{"compound": "amorphous InGaZnO4 with a low mass density of 5.24 g cm⁻³", "system": "In atom (bonded to 5 O; 3.53 Å from the defect) at an O vacancy holding one H (charge +1; as H on metal; the missing O was bonded to 1 In, 1 Ga and 1 Zn; nearest metals Zn at 1.8 Å, In at 2.0 Å, Ga at 2.8 Å, Zn at 3.0 Å and Zn at 3.3 Å)", "method": "LAK on r²SCAN geometries", "remark": "such values missed their lab check, which had only other elements; a learned potential made the glass; the structure isn't a minimum in HSE06", "quadrupole coupling C_Q of ¹¹⁵In [MHz]": -135}